Computed values

At the r²SCAN level, CsCl-type CoSi shows an a of 2.762 Å, a ρ_calc of 6.856 g cm⁻³, a nearest-neighbor distance averaged over all atoms of 2.392 Å, a smallest first-neighbour distance of cobalt of 2.392 Å and a maximum distance from Co to its first-shell neighbors of 2.392 Å. When CoSi (B20, P213) is measured, the density is 6.5 g/cm³.

At the HSE12s level, GeSi7C2 (Imm2) (at 1.5 GPa) shows a N(E) within ~0.2 eV of EF of 0.045 states/eV per atom.

At the PET-OMat-S (machine-learned potential) level, Fe2ZnSn4 (R-3m) (remark: not the ground state) shows a volume of 20.6 Å^3/atom.

According to HSE06+D3, CdSn₃O₄ (I4mm, no. 107) (4 GPa) has a volumetric change of -7.563 %.

At the HSE06+BSE level, GeBr₄ (I-42m, no. 121) (4.5 GPa) shows a lowest direct exciton binding energy of 0.941 eV, a lowest dipole-allowed exciton energy of 3.253 eV and a 589 nm refractive index with excitonic contributions included of 2.219.

At the HSE06 level, Cs₂NaZnF₆ (Fm-3m, no. 225) (under biaxial strain of +1% in the (111) plane) shows a calculated band gap of 0.00 eV.

According to rVV10, MoNbSeTe₃ (P3m1, no. 156) (at the lattice parameters of MoVSeTe₃) has a N(E) within ~0.4 eV of EF of 0.523 states/eV per atom, a spin polarization P close to the Fermi level of -4.52 % and a highest spin moment of any atom of 0.332 Bohr magnetons.

According to r²SCAN, BaAuP (P-6m2, no. 187) (ε = +1.5% along [0001], all other strain components zero) has a N(E) within ~0.2 eV of EF of 0.103 states/eV per atom, a ΔE vs. the undeformed cell of 1.486 meV per atom and a σ (uniaxial, tension positive) of 1.414 GPa.

At the PET-OMat-S (machine-learned potential) level, Nb₆IrCo (I4/mmm, no. 139) shows a G_Hill of 51.16 GPa, a Young's modulus (Voigt–Reuss–Hill average) of 140.7 GPa, a C11 of 271.4 GPa, a C12 of 161.3 GPa, a C13 of 145.2 GPa and a C33 of 249.3 GPa.

According to rVV10, V₂Cr₂Al₅ (Immm, no. 71) (under biaxial strain of +1% in the (001) plane) has a volume of 14.3 Å^3/atom.

At the r²SCAN level, V₃Mo₂ (R-3m, no. 166) shows an a of 4.246 Å, a lattice constant c of 13.62 Å, a ρ_calc of 8.078 g cm⁻³, a nearest-neighbor distance averaged over all atoms of 2.599 Å, a smallest first-neighbour distance of vanadium of 2.593 Å and a maximum distance from V to its first-shell neighbors of 3.056 Å.

At the r2SCAN+rVV10 level, PtSi₂O₄ (P2₁/c, no. 14) shows an average electron effective mass of 0.67 m0.

According to r²SCAN, Nb₂MoO₆ (P-31c, no. 163) has an E_form of -2.54 eV per atom.

At the r2SCAN-L level, MgCd₃Se₃Te (Amm2, no. 38) shows an E_form of -0.81 eV per atom.

According to mBJ, wolframite-type InVO4 (P2/c) (+1% biaxial strain in the (100) plane) has a calculated band gap of 2.38 eV.

According to M08-HX, sinoite (Si₂N₂O) (+3.6% [100]/[001] shear strain) has a calculated minimum direct band gap of 8.255 eV.

At the r²SCAN level, CsRbLa₂O₄ (P-6m2, no. 187) shows a directionally averaged hole effective mass (harmonic mean) of 1.631 m0 and a median optical transition energy E_med of 8.951 eV.

According to r²SCAN, CsInHgSe₂ (Cmme, no. 67) has a N(E) within ~0.2 eV of EF of 0.048 states/eV per atom.

According to HSE06, ZnAl₄As₄S (R3m, no. 160) (under biaxial strain of -2.4% in the (0001) plane) has an εzz (z normal to the (0001) plane) of 1.279 %.

According to DD-r2SCANH, Ba3As2S8 (P-3m1) (-0.75% biaxial strain in the (0001) plane) has a calculated band gap of 2.67 eV.

At the HLE16 level, RbKSrCr₂O₈ (R3m, no. 160) (under biaxial strain of +4.5% in the (0001) plane) (remark: doubtful) shows a directionally averaged hole effective mass (harmonic mean) of 5.483 m0.

At the PBEsol+DMFT level, RhCo₇ (Fm-3m, no. 225) (under biaxial strain of +1.5% in the (001) plane) shows a largest paramagnetic-state d-shell local moment at long times of 0.849 Bohr magnetons, a largest instantaneous d-shell moment m_inst of 1.646 Bohr magnetons and a m*/m_band of 2.191.

According to GGA-PBEsol, C11b Ti₂Pd (uniaxial [001] strain of +1%) has a N(E) within ~0.2 eV of EF of 0.635 states/eV per atom, a mean Fermi speed of 4.162 10⁵ m/s, a ΔE vs. the undeformed cell of 0.371 meV per atom and a σ (uniaxial, tension positive) of 0.814 GPa.

According to r2SCAN+D3(BJ), Sn₆P₃Se₄S₂ (C2/m, no. 12) has a volume of 23.7 Å^3/atom.